| Formula | Space group | Case | Theory | Remark | Result |
|---|---|---|---|---|---|
| cubic AlGa3P4 | P-43m, No. 215 | Na interstitial, atomically ordered alloy, growth limit most favourable to defect formation, sodium chemical potential of -0.5 eV measured from the element | r2SCAN with HSE06 band edges + a hydrogenic model with r2SCAN's band mass | a lower state may be missing; not checked against measurements | formation energy in the 0 charge state with the Fermi level at the valence band maximum 2.80 eV |
| Ge (germanium) | - | In–vacancy pair (In_Ge–V_Ge), at the measured lattice, charge 0, spin 1/2, about C2h symmetry, nucleus: Ge with 4 Ge at 2.45 to 2.46 Å, 8.22 Å from the atom with the most spin, mean of 2 alike | r2SCAN on HSE06 geometries | probably depends on the cell's size; sensitive to the k-mesh; the isotropic part lacks core polarization | isotropic ⁷³Ge hyperfine constant -6.69 MHz; ⁷³Ge axial hyperfine parameter b (defined by A∥ = a + 2b) -0.15 MHz |
| aqueous equilibrium [Ce(H2O)9]⁴⁺ + C2H4O7P2⁴⁻ ⇌ [Ce(C2H5O7P2)(OH)(H2O)4] + 4 H2O | - | ligand, in any protonation state: 1-hydroxyethane-1,1-diphosphonate | r2SCAN-D4/SMD//B3LYP-D4 with no outer waters | the same calculation in ωB97M-V/SMD missed its lab check; the method's mean absolute error on like measurements is 10.1 log units | log₁₀ K_bind (25 °C) 61.3 |
| amorphous In-Ga-Zn-O (In:Ga:Zn = 1:2:1) | - | O atom (bonded to 1 In and 2 Ga; to 2 In and 2 Ga without the defect; 3.12 Å from the defect) at an O vacancy (charge +2; the missing O was bonded to 1 In, 1 Ga and 1 Zn; nearest metals Zn at 2.4 Å, Ga at 2.8 Å, In at 2.9 Å, Ga at 3.1 Å and Ga at 3.2 Å) | r²SCAN | not checked against measurements; a learned potential made the glass; without the cell's charged background, about 0.2 eV higher per unit of positive charge; with the core hole its sign may differ | initial-state O 1s binding energy relative to the average for oxygen in the defect-free film 0.09 eV; initial-state chemical shift of the O 1s XPS binding energy from the same atom's defect-free value -0.11 eV |
| GaAs | F-43m | Au on Ga's site at the As core of the Lomer edge dislocation, Burgers vector 1/2⟨110⟩, line along ⟨110⟩, glide plane (001), core structure: 5/7 ring, one defect per 16.0 Å of line | HSE06 on r2SCAN geometries | not checked against measurements; the crystal between the cell's cores is strongly sheared | thermodynamically stable defect charge state at the core, E_F at 47% of the band gap above the VBM -2 e; thermodynamically stable defect charge state in bulk, E_F at 47% of the band gap above the VBM -1 e; charge transition level ε(+1/0) in the bulk, relative to the VBM 0.02 eV; charge transition level ε(0/-1) in the bulk, relative to the VBM 0.36 eV; charge transition level ε(-1/-2) in the bulk, relative to the VBM 0.70 eV |
| Al atom dissolved interstitially in amorphous HfAl2O5 | - | Fermi energy at midgap | PBEsol on r2SCAN geometries | not checked against measurements; a learned potential made the glass | most stable charge state 3 e |
| fluorinated α-Al2O3(0001), with 15.3 F per nm² | - | ligand transfer F* + Ga(NMe2)3 → NMe2* + GaF(NMe2)2, which hands NMe2 to a top Al atom (originally bonded to 3 O and 3 F), 1.37 nm² cell | ωB97M-V//r2SCAN+rVV10 | not checked against measurements; a surface atom is also pulled from its site; the product has a lower form | reaction energy from the separated reactants to the separated products 2.68 eV |
| dangling bond on a Si atom back-bonded to two Si atoms and one O atom near the HfO2/SiO2/Si(001) interface (model 2) | - | 0.5 Å into the Si from interface 1, the upper (001) face of Si against SiO2, total charge 0, reaction: Si• + HF → Si-F + H | HISS + transition-state theory with a kT/h prefactor | one path at one site in one model; the released atom ends up bonded, not free; an end point may not be fully relaxed; the reactants have a lower arrangement; not checked against measurements | log10 of the ZPE-corrected forward rate constant in s⁻¹ at 125 °C 0.1; log10 of the ZPE-corrected forward rate constant in s⁻¹ at 400 °C 5.6 |
| amorphous In-Ga oxide (In:Ga = 1:2) | - | In atom (neighbours O at 2.07, 2.15, 2.23 and 2.27 Å; nearest metal Ga at 3.15 Å; 5.0 Å from the defect) at an O vacancy holding one H (charge 0; as H on metal; the missing O was bonded to 3 Ga; nearest metals Ga at 1.6 Å, Ga at 2.2 Å, Ga at 2.6 Å, Ga at 2.8 Å and Ga at 3.1 Å) | LAK on r2SCAN geometries | not checked against measurements; a learned potential made the glass; the isotropic part lacks core polarization; this form is never the stable one in HSE06 | isotropic hyperfine constant A_iso of ¹¹⁵In 1715 MHz; principal ¹¹⁵In hyperfine coupling constant of least magnitude 1660 MHz; second-strongest principal hyperfine coupling to the indium-115 nucleus 1664 MHz; principal value of A(¹¹⁵In) with the largest magnitude 1822 MHz |
| β-phase Si3N4 (10-10) surface with areal densities of 4.5 NH2/nm² and 4.5 NH/nm² | - | band of the antisymmetric N-H stretch of NH2 bonded to Si (2 modes per cell) at the reacting site after the step N-H* + HfCl4 → N-HfCl3* + HCl, computational cell 1.3 nm² in area | r2SCAN+rVV10 | not checked against measurements; the product may have lower forms | infrared band strength per cell for out-of-plane polarisation 0.0 km/mol |
| breaking of the Ti-O bond in a cluster model of TiO2, Ti(OH)F2-OTi(OH)3, on reaction with OH⁻ in the aqueous phase | - | with 3 extra water molecules treated explicitly, 1 mol L⁻¹ etchant, via hydrolysis | LC-ωPBE-D3(BJ)/SMD//B3LYP-D4 | this method missed its lab check; includes the metal's uptake of water; the metal may hold too few waters; forms with a further bridge, which can be much lower, were left out | complexation free energy at 25 °C (reactant complex minus separated reactants) -69.3 kJ mol⁻¹; activation free energy ΔG‡ for breaking the Ti-O bond at 25 °C (referenced to infinitely separated reactants) -32.9 kJ mol⁻¹; Gibbs free energy of the product complex relative to the separated reactants at 25 °C -36.4 kJ mol⁻¹ |
| vitreous Y2O3 | - | reaction Y-O + HCl → Y-Cl + H-O of one molecule with one Y-O bond, state: product, site: one 2.32 Å bond selected for low TS energy, attacked Y neighbours: 6 O, leaving O neighbours: 3 Y, angles to the bond at O: 96°, 131° | r2SCAN+rVV10 | a learned potential made the glass; other bonds change too; the molecule falls apart with no barrier | distance of the departing oxygen atom from the attacked yttrium atom 3.41 Å; Y–Cl distance (attacked atom to the molecule's Cl) 2.95 Å; Cl(molecule)–H(transferred) distance 2.02 Å; distance between the leaving O and the transferred H 0.98 Å |